Computed values

According to GGA-PBEsol, a Ge substitutional on Si (GeSi) (site 2 of 2) in ZrHfSi2O8 (I-4m2, #119) (1 in 8) has a substitution energy E_sub of 3.76 eV.
According to GGA-PBE, a (110) film of Li2GaPTe (about 10 Å thick (on the ordered crystal's own axes), with Cu for the outermost Li) has a mean NN distance of 2.479 angstrom, a vertical height h between the lowest and highest atoms of 7.991 angstrom and a shortest interatomic distance between a substituted site and the remainder of the film of 2.303 angstrom.
At the r²SCAN level, a Hf substitutional on Sc (HfSc) in Al2InScO6 (R3, #146) (1 in 4) (remark: doubtful: it includes the strain energy of another functional's geometry) shows a substitution energy E_sub of 2.07 eV.
According to BLYP, the neutral Nb vacancy (VNb) in NbTaLi2O6 (R3, #146) (40-atom cell) has a net spin magnetization integrated over the cell of 5 Bohr magnetons and a largest local magnetic moment (spin contribution) of 0.947 Bohr magnetons.